Calculated properties

We ran r²SCAN-D4//ωB97X-D3(BJ) on the gas-phase dissociative ionization e⁻ + ZrCl(NH2)2 → ZrCl(NH2) + NH2⁺ + 2 e⁻ (remark: not checked against measurements; a ground state's spin is unsure) and found that its thermochemical threshold energy at 0 K is 15.49 eV.